Computed values

When Bi on Hf's site in HfSiO4 in I41/amd (charge +1, atom: Bi with 8 O at 2.14 to 2.28 Å, part of the defect) is calculated with r2SCAN ΔSCF (remark: such values missed their lab check, which had only other elements; the frozen core may make Bi's shifts too large; less sure, as charge may have moved towards the hole), the Bi 4f BE shift referenced to the bismuth-on-hafnium defect with charge -1 is 2.14 eV and the final-state relaxation contribution to the Bi 4f BE shift (reference: Bi on the Hf sublattice at charge -1) is -0.62 eV.